Simulation summary

Si(100)-(2×1), with one Cl on each dimer atom, etch step (*Si)2SiCl2 → the surface without it + SiCl2(g) (SiCl2 leaving; once the site has reacted with 1 HCl), 1.18 nm² cell by r2SCAN+rVV10 (remark: includes the strain of a crowded layer) → Si-Si distance at the transition state (a bond that the reaction breaks, shorter of two) 2.86 Å, Si-Si distance at the transition state (a bond that the reaction breaks, longer of two) 4.35 Å, lower bound on the barrier's imaginary frequency along the reaction coordinate at the transition state 36 cm-1